DFT results

We ran HSE06 on Br substituting for Se (next to 1 Ag, 2 Al and 1 Sn) in AgAlSnSe4 (Imma) (1 in 16) (remark: doubtful: it includes the strain energy of another functional's geometry) and found that its substitutional energy is -0.11 eV.
We ran optB88-vdW on a neutral Te vacancy defect (VTe) in HfSeTe (C2/m) (36-atom host supercell, chemical potentials taken from the elemental phases) (remark: doubtful: it includes the strain energy of another functional's geometry) and found that its formation energy is 2.97 eV.
When a (110)-cut slab of WRu₂Si (roughly 8 angstroms thick, using the ordered phase's crystallographic axes, outermost ruthenium atoms replaced by iron) is calculated with HSE06, the calculated E_g is 0.00 eV.
When a (11-20)-oriented surface of Ge₄S₂SeTe (R3m) (7.8 Å slab) is calculated with HSE06, the calculated E_g is 1.54 eV.
We ran GW (G₀W₀@r2SCAN) on BaGe₃TeSe₃ (Cm) and found that its calculated E_g is 0.78 eV.
We ran MACE-MPA-0 (machine-learned potential) on Zr₂Ir₆B (Fm-3m) and found that its V/N is 14.9 Å3/atom.
When a (10-10)-oriented surface of CaZnSn (P6₃mc) (12.0 Å slab) is calculated with r²SCAN, the work function Φ is 4.21 eV.
When neutral antisite In on the Pd sublattice (InPd) in Y₂Rh₃PdIn₂ (P3m1) (32 atoms per supercell) is calculated with PBEsol, the N(E) within ~0.4 eV of E_F is 0.594 states/eV per atom.